Computed values

| formula | case | theory | remark | ¹⁷O NMR quadrupolar coupling parameter C_Q [MHz] |
|---|---|---|---|---|
| amorphous InGaZnO$_{4}$ with a low mass density of 4.75 g cm⁻³ | O atom (bonded to 1 In, 1 Ga and 2 Zn; 3.31 Å from the defect) at an O vacancy holding one H (charge +1; as H on metal; the missing O was bonded to 1 In and 2 Ga; nearest metals In at 2.0 Å, Ga at 2.7 Å, Ga at 2.9 Å, Zn at 3.2 Å and Zn at 3.3 Å) | HSE06 on r2SCAN geometries | such values missed their lab check; a learned potential made the glass; includes a lasting rearrangement of the glass | -2.32 |